First-principles data

Crystal, Symmetry, Functional, Static dielectric constant
Mg4SnGe3N8, P1, DFT (PBEsol), 9.6